Calculated properties

We ran r2SCAN on triclinic Cs1 K1 Mo3 O10 (space group P1̄) and found that its magnitude of the K quadrupole coupling constant is 2.94 MHz and its position of the highest-frequency peak in the potassium NQR spectrum is 1.52 MHz.
We ran r²SCAN+rVV10 on YPoBr (space group Pmmn) and found that its magnitude of the Br quadrupole coupling constant is 76.6 MHz and its position of the highest-frequency peak in the bromine NQR spectrum is 39.4 MHz.